Simulation summary

Q: What does sX-LDA give for Sr3CaS4 (Cmmm)?
A: The computed E_g is 2.92 eV.

Q: What does LAK give for Ca2BiIO6 (R3) (remark: doubtful: it includes the strain energy of another functional's geometry)?
A: The formation energy from the elements is -1.84 eV/atom.